DFT (r2SCAN) predicts that Cu3AsSe2S2 (space group P-42m) (2 + 2 superlattice) has a density of states within about 0.4 eV of the Fermi energy of 0.389 states/eV per atom.